According to ωB97X-D3(BJ), the gas-phase reaction CH3CH2SH + Si(OCH3)(OSiH3)3 → CH3OH + Si(OSiH3)3(SCH2CH3) (second reactant: a molecular model of a methoxy group; surface modeled: silica) has a H–O internuclear separation for the new bond in the first-listed product of 0.96 Å, a Mayer bond index for the H-O bond formed in the first product of 0.98, a Si–S internuclear separation for the new bond in the second-listed product of 2.11 Å, a Mayer bond index for the Si-S bond formed in the second product of 1.16 and a Hirshfeld atomic charge of silicon at the reaction centre in the second product of 0.52 e.